Computed values

Calculations on CaCu₄P₃ (No. 123) with DFT-r2SCAN yield a G of 54 GPa and a Young's modulus of 140 GPa.